Task: estimate the LAK on r²SCAN geometries result for an O atom (bonded to 1 In and 2 Ga; 3.59 Å from the defect) at interstitial H (charge +1; as a hydroxyl; nearest metals Zn at 2.4 Å, Ga at 2.4 Å, In at 2.4 Å, Ga at 2.8 Å and In at 2.8 Å) in amorphous phase of In-Ga-Zn-O with 1:2:1 cation stoichiometry (remark: such values missed their lab check; a learned potential made the glass).
Answer: ¹⁷O quadrupole coupling constant (C_Q) 6.02 MHz

Q: What does CCSD(T)//ωB97X-D3(BJ) give for the gas-phase ion-pair formation e⁻ + LiCp → Li⁺ + Cp⁻ + e⁻ (remark: not checked against measurements)?
A: The thermochemical reaction threshold ΔE(0 K) is 7.26 eV.

Q: What does ωB97X-D3(BJ) give for gaseous OiPr (name: isopropoxyl radical)?
A: The lowest net charge of one CH₃ group from Hirshfeld population analysis is 0.02 e, the highest sum of Hirshfeld atomic charges within one CH₃ group is 0.06 e, the Hirshfeld group charge of CH is 0.05 e, the O Hirshfeld charge is -0.13 e, the minimum Hirshfeld spin population of an individual CH₃ moiety is 0.01 and the highest spin population of a single CH₃ unit from Hirshfeld analysis is 0.10.

Q: What does HSE06 on r²SCAN+rVV10 geometries give for layered hexagonal (held flat) Al0.75Sc0.25N with Ga on 8.33% of the cation sites (clamped to the wurtzite phase's (0001) plane at +2% biaxial strain, one quasi-random Al32Sc12Ga4N48 cell) (remark: this method missed its lab check)?
A: The calculated electronic band gap (counting any defect levels) is 2.95 eV.

Q: What does CCSD(T)//ωB97X-D3(BJ) give for gaseous SeMe(SH) (name: methyl(sulfanyl)selenium) (remark: not checked against measurements)?
A: The VIE is 8.93 eV, the AIE is 8.31 eV, the electron affinity (adiabatic) is 0.63 eV and the anion vertical detachment energy is 1.77 eV.

Q: What does HSE06 give for F in an interstitial position in zinc blende cadmium sulfide (F4̄3m, no. 216)?
A: The minimum F–S interatomic distance in charge state +1 is 1.69 angstrom and the minimum F–Cd interatomic distance in charge state -1 is 2.37 angstrom.

Task: estimate the B2GP-PLYP-D3(BJ)//ωB97X-D3(BJ) result for the gas-phase dissociative ionization e⁻ + HfCl2(NEt2) → HfCl(NEt2) + Cl⁺ + 2 e⁻ (remark: not checked against measurements; the spin-orbit correction may lower a closed shell slightly too much).
Answer: thermochemical reaction threshold ΔE(0 K) 18.08 eV

Task: estimate the B3LYP-D4/C-PCM result for the TS1 structure for attack of HCl on YF₂(H₂O)-OY(OH)₂(H₂O) (a molecular model of Y₂O₃) leading to Y–O cleavage in water (3 further explicit waters, etchant at 1 mol/L, its parts already together, a path on which the metal first binds the new group; at this point: Y-Cl forms).
Answer: length of the Y–O bond to the leaving group 2.282 angstrom, magnitude of the imaginary vibrational frequency 65 1/cm, interatomic distance r(Y-Cl) for the developing bond 3.393 angstrom and angle between the forming bond and the leaving-group bond 77 °